Calculations on *NH3 + *I → *NH2 + *HI on ZrAl3(110) (D0₂₃, Al-terminated) with r²SCAN+rVV10//rev-vdW-DF2 (remark: not checked against measurements) yield a reaction energy for separately adsorbed reactants and products of 1.11 eV.
Calculations on the etch step (*O)2SiF2 + HF(g) + NH3(g) → (*O)SiF3 + *OH + NH3(g) (HF breaking the Si-O back bond, with NH3 as the proton's relay; once the site has reacted with 1 HF) on a-SiO2 with a free-OH surface coverage of 1.4 groups/nm² (site: Si, initial bonds: F 1.58 Å, F 1.58 Å, O 1.59 Å, O 1.60 Å, bond broken: 1.60 Å, cell area: 1.45 nm²) with HSE06-D3(BJ)//r²SCAN+rVV10 with a ωB97M-V cluster correction (remark: not checked against measurements; one patch of a glass that a learned potential made; one site of one small amorphous model; the surface is metastable, as it has a lower form) yield a ΔE_rxn with reactants and products at infinite separation of -0.36 eV and an energy of the adsorbed products relative to the separated reactants of -0.98 eV.
With rev-vdW-DF2, we obtain for the reaction CF4* → CF3* + F* on W(110) (remark: not checked against measurements) a reaction energy for separately adsorbed reactants and products of -1.69 eV.
Calculations on the reaction Si-O + H2S → Si-SH + H-O of one molecule with one Si-O bond in organosilicate glass (SiCOH) with one methyl group to each Si (modelled as Si22C22O33H66) (mean over 3 typical bonds) with rev-vdW-DF2 on r²SCAN+rVV10 geometries (remark: the same calculation in r2SCAN+rVV10 missed its lab check on reaction energies; the glass is a bond-switching model) yield an E(product) − E(empty glass) − E(free molecule) of 0.85 eV.
With rev-vdW-DF2//r²SCAN+rVV10, we obtain for the ligand transfer F* + Si(CH3)3(OCH3) → OCH3* + SiF(CH3)3, which hands OCH3 to a top Li atom (originally bonded to 5 F) on LiF(100) (1.18 nm² cell) (remark: not checked against measurements; a surface atom is also pulled from its site) a reaction energy before product desorption, relative to the separated reactants of 1.48 eV.
Calculations on the reaction HI* → H* + I* on Ru(0001) precovered with 1.9 chd per nm² (1.59 nm² cell, chd: 1,3-cyclohexadiene) with RPBE//rev-vdW-DF2 (remark: not checked against measurements) yield a reaction energy for separately adsorbed reactants and products of -2.33 eV.
Calculations on the elementary step NH2NH* + * → NH2N* + H* on Rh(100) with RPBE//rev-vdW-DF2 (remark: not checked against measurements) yield a reaction energy for separately adsorbed reactants and products of -0.03 eV.
Calculations on AlH(CH3)2_ads + CuI_ads → AlH(CH3)2I_ads + Cu_ads on mixed Al/Cu-terminated θ-CuAl2(101) with r²SCAN+rVV10//rev-vdW-DF2 (remark: this method puts whole depositions too far uphill; a bond is so stretched that an adsorbate may be little more than its pieces) yield a reaction energy for separately adsorbed reactants and products of -0.13 eV.
With optB88-vdW//rev-vdW-DF2, we obtain for the bond-breaking step that turns adsorbed SiH2CH3 into adsorbed SiHCH3 plus hydrogen adatom on Si/Ti-terminated Ti5Si3(0001) (remark: not checked against measurements; the program warned about an electronic state) a reaction energy for separately adsorbed reactants and products of -0.52 eV.
Calculations on CH3C(CH3)N* → CH3C(CH2)N* + H* on the Al-terminated NiAl(100) surface with rev-vdW-DF2 (remark: not checked against measurements) yield a reaction energy for separately adsorbed reactants and products of -0.44 eV.
Calculations on the reaction O-H* + O-Ta(NMe2)4* → (O)2Ta(NMe2)3* + HNMe2 (later ligand exchange; following O-H* + Ta(NMe2)5 → O-Ta(NMe2)4* + HNMe2; the grafted Ta is bonded to one O and one OH of the surface) on a-Ta2O5 with 4.7 OH/nm² (cell cross-section 1.27 nm² parallel to the surface) with r²SCAN+rVV10 (remark: not checked against measurements; one patch of a glass that a learned potential made) yield a reaction energy to the separated products of 0.20 eV, an energy of reaction to the separated products, best of the sites examined of -0.07 eV, an energy of reaction to the adsorbed products (desorption not included) of -0.93 eV and a desorption energy of the gas-phase product of 1.13 eV.
With optB88-vdW//rev-vdW-DF2, we obtain for the Si2H6* → 2 SiH3* reaction on silicon-terminated NiSi2(111) carrying a 1.7 nm⁻² PF3 precoverage (1.15 nm² of surface per periodic cell) (remark: not checked against measurements; an adsorbed state may be short-lived) a reaction energy for separately adsorbed reactants and products of -1.13 eV.
Calculations on the etch step *PdF + *F → PdF2(g) (the Pd is an adatom, and takes F from the terrace) on Pd(111) with a terrace F coverage of 1.0 nm⁻² (simulation cell with a 1.05 nm² cross-section parallel to the surface) with RPBE//r²SCAN+rVV10 (remark: not checked against measurements; its electronic state is in doubt; the open-shell product is less sure) yield a reaction energy including product desorption of 1.11 eV and a desorption energy of the volatile product of 1.93 eV.
With RPBE//r²SCAN+rVV10, we obtain for the etch step (*Cl)(*O)(*OH)2AlCl2 → the surface without it + AlCl3(g) (AlCl3 leaving; once the site has reacted with 3 HCl) on bare amorphous Al2O3 (at the Al that starts bonded to O at 1.87, O at 1.94, O at 1.99, Cl at 2.25, Cl at 2.35 and Cl at 2.43 Å, whose 1.94 Å bond breaks, whose 1.87 Å bond breaks, whose 1.99 Å bond breaks, 1.11 nm² cell) (remark: not checked against measurements; one patch of a glass that a learned potential made) a ΔE_rxn (to separated products) of 0.99 eV and a desorption energy E_des of the volatile product of 1.05 eV.
With rev-vdW-DF2, we obtain for *HCHO → *CH2 + *O on Mo(110) predosed with fluorine to 10.7 atoms nm⁻² (1.12 nm² of surface per periodic cell) (remark: not checked against measurements; the layer rearranges into a higher form than its reference, and a lower one may exist; the layer has a lower arrangement that the search missed) a reaction energy for separately adsorbed reactants and products of -1.45 eV.
With RPBE//r²SCAN+rVV10, we obtain for the etch step *Ti + *OH + HCl(g) → *Ti-Cl + H2O(g) (HCl turning OH into H2O) on hydroxylated anatase TiO2(001), with 4.7 terminal OH per nm² (simulation cell with a 1.28 nm² cross-section parallel to the surface) (remark: not checked against measurements; other bonds change too) a best-site net reaction energy including product desorption, relative to the separated reactants of -0.06 eV.
With PBE0-D3(BJ) on r²SCAN+rVV10 geometries, we obtain for the reaction Nb-O + HBr → Nb-Br + H-O of one molecule with one Nb-O bond in glassy Nb2O5 (at one 2.15 Å bond selected for low product energy, attacked Nb coordinated by 6 O, leaving O by 3 Nb, Nb–O–Nb angles of 100° and 103° to the breaking bond) (remark: the same calculation in r2SCAN+rVV10 missed its lab check on reaction energies; a learned potential made the glass; other bonds change too; the search is unsure in glasses with a metal; the molecule splits at another bond first; the attacked bond doesn't fully break) an E(product) − E(empty glass) − E(free molecule) of -0.87 eV.
With r²SCAN+rVV10, we obtain for the etch step (*Ge)(*Si)SiCl2 + Cl2(g) → (*Ge)SiCl3 + *SiCl (Cl2 breaking the Si-Si back bond; once the site has reacted with 1 Cl2; Ge in place of one of the site's Si neighbours) on Si(100)-(2×1), with one Cl on each dimer atom (1.18 nm² cell) (remark: not checked against measurements; includes the strain of a crowded layer) an E(product) − E(separated reactants) of -2.43 eV and a reaction energy from separated reactants to product at the most favorable site found of -2.79 eV.
Calculations on Si(CH3)2(OC(CF3)(CHC(CF3)(O)))* → Si(CH3)(OC(CF3)(CHC(CF3)(O)))* + CH3* on the Cu(111) surface with rev-vdW-DF2 (remark: not checked against measurements) yield a reaction energy for separately adsorbed reactants and products of 0.75 eV.
With r²SCAN+rVV10, we obtain for the reaction Sn-O + HF → Sn-F + H-O of one molecule with one Sn-O bond in glassy ZnSnO3 (at a 1.96 Å scissile bond chosen as representative, where the attacked tin has 5 O ligands and the leaving oxygen binds 1 Sn and 2 Zn at 110° and 112° to the bond) (remark: this method missed its lab check on reaction energies; a learned potential made the glass; other bonds change too; the search is unsure in glasses with a metal; the molecule falls apart with no barrier; the attacked bond doesn't fully break; includes a lasting rearrangement of the glass) an E(product) − E(empty glass) − E(free molecule) of -0.83 eV.
With optB88-vdW//rev-vdW-DF2, we obtain for the splitting of surface-bound HCOOH into surface-bound COOH and one hydrogen adatom on iridium (111) precovered with methylcyclopentadienyl at an areal density of 1.9 nm⁻² (1.61 nm² of surface per periodic cell) (remark: not checked against measurements) a reaction energy for separately adsorbed reactants and products of -0.75 eV.
Calculations on the reaction O-H* + O-AlEt2* → (O)2AlEt* + C2H6 (later ligand exchange; following O-H* + AlEt3 → O-AlEt2* + C2H6; the grafted Al is bonded to one O and one OH of the surface) on hydroxylated hexagonal La2O3(0001), with 10.0 OH per nm² (1.20 nm² cell) with ωB97M-V//r²SCAN+rVV10 (remark: not checked against measurements; may be largely strain; other bonds change too) yield a reaction energy to the separated products of -0.36 eV, an energy of reaction to the adsorbed products (desorption not included) of -0.66 eV and a desorption energy of the gas-phase product of 0.29 eV.
Calculations on the reaction Mo(N(CH3)2)3(NH3)* → Mo(HN(CH3)2)(N(CH3)2)2(NH2)* on Mo/N-terminated β-Mo2N(001) with RPBE//rev-vdW-DF2 (remark: this method puts whole depositions too far uphill) yield a reaction energy for separately adsorbed reactants and products of -0.85 eV.
With r²SCAN+rVV10, we obtain for the etch step (*Ge)2(*SiH)Ge• + FNO(g) → (*Ge)2(*SiH)GeF + NO(g) (the dangling bond taking F from FNO) on Si0.5Ge0.5(100)-(2×1), with one H on each dimer atom (1.22 nm² cell) (remark: not checked against measurements; one random arrangement of the alloy) an energy of the adsorbed products relative to the separated reactants of -2.16 eV.
With r²SCAN+rVV10, we obtain for the reaction Ge-Se + CH3OH → Ge-OCH3 + H-Se of one molecule with one Ge-Se bond in glassy GeSe (for a representative 2.4 Å Ge–Se bond, attacked Ge coordinated by 2 Se and 2 Ge, leaving Se by 2 Ge, Ge–Se–Ge angle 96°) (remark: this method missed its lab check on reaction energies; a learned potential made the glass; the search may have missed a lower form) an E(product) − E(empty glass) − E(free molecule) of 1.20 eV.
Calculations on the decomposition of SiHCl3* to SiHCl2* + Cl* on the Co/Si termination of CoSi(100) in the presence of preadsorbed cobalt (20.5 atoms/nm²) (1.17 nm² of surface per periodic cell) with rev-vdW-DF2 (remark: not checked against measurements; it may split as it lands; an adsorbed state may be short-lived) yield a reaction energy for separately adsorbed reactants and products of -2.39 eV.
With optB88-vdW//rev-vdW-DF2, we obtain for SiI2* → SiI* + I* on Si-terminated NbSi2(10-12) with 15.6 Si/nm² preadsorbed (1.53 nm² of surface per periodic cell) (remark: not checked against measurements; the surface itself rearranges; the layer rearranges into a lower form than its reference; an adsorbed state may be short-lived; the layer has a lower arrangement that the search missed; the layer is metastable) a reaction energy for separately adsorbed reactants and products of -0.47 eV.
Calculations on the reaction Br* + H* → HBr(g) (recombinative desorption) at neighbouring atoms of two dimers in one row (Ge-Br and Sn-H) on otherwise clean Ge(001)-2×1 (2.56 nm² cell) with RPBE//r²SCAN+rVV10 (remark: not checked against measurements) yield a reaction energy to the separated products of 0.87 eV.
With r²SCAN on r²SCAN+rVV10 geometries, we obtain for the reaction S-S + CH3OH → S-OCH3 + H-S of one molecule with one S-S bond in amorphous GeS2 (at one 2.06 Å bond picked for a low transition state, with the attacked S bonded to 1 S and 1 Ge, and the leaving S to 1 S and 1 Ge at an angle of 100° to the bond) (remark: the same calculation in r2SCAN+rVV10 missed its lab check on reaction energies; a learned potential made the glass; other bonds change too) an E(product) − E(empty glass) − E(free molecule) of 1.48 eV.
With HSE06-D3(BJ)//r²SCAN+rVV10, we obtain for the ligand transfer F* + AlCl(CH3)2 → CH3* + AlFCl(CH3), which hands CH3 to a top Al atom (originally bonded to 6 F; already with 1 CH3 in place of as many F) on α-AlF3(01-12) at the hexacoordinated surface site (simulation cell with a 1.92 nm² cross-section parallel to the surface) (remark: not checked against measurements; the product has a lower form) a ΔE (separated reactants → separated products) of 2.10 eV and a desorption energy of the volatile product of 2.54 eV.
With r²SCAN+rVV10//rev-vdW-DF2, we obtain for the surface reaction RuCl2(CO)3(ads) + Al(ads) → RuCl(CO)3(ads) + AlCl(ads) on Al/Ru-terminated RuAl(110) (remark: this method puts whole depositions too far uphill; the slab's lower magnetic state isn't used) a reaction energy for separately adsorbed reactants and products of -1.22 eV.
With r²SCAN+rVV10//rev-vdW-DF2, we obtain for the elementary step Al(CH3)F2* + * → Al(CH3)F* + F* on Pt(111) (remark: this method puts whole depositions too far uphill; a bond is so stretched that an adsorbate may be little more than its pieces) a reaction energy for separately adsorbed reactants and products of 1.44 eV.